DFT results

According to HSE06, Na4H4Cl5F3 [Cm] has an E_mix (ref. NaHF2 and NaHCl2, both Pnnm) of 13.93 meV/atom. According to LDA, Na2H2Cl3F [Pm] (remark: doubtful: it includes the strain energy of another functional's geometry) has an E_mix (ref. NaHF2 and NaHCl2, both Pnnm) of 49.82 meV/atom.